Simulation summary

the bond scission of adsorbed CH3C(CH2)(CH3)NH2 that gives CH3C(CH)(CH3)NH2* and H* on nickel (111) was studied in optB88-vdW//rev-vdW-DF2 (remark: the same calculation in rev-vdW-DF2 missed its lab check), where its forward activation barrier from the adsorbed reactant equals 0.47 eV. Within DD-PBE0 on r2SCAN geometries, an added Sc atom in a-Al2O3 (defect charge +2, EF at mid-gap, mean over cells (lowest-energy site in each)) (remark: not checked against measurements; a learned potential made the glass; an electronic state is unsure; charge or spin leaves the guest in some cells) is found to have a formation energy with μ_Sc set to the energy of an isolated Sc atom of -6.61 eV.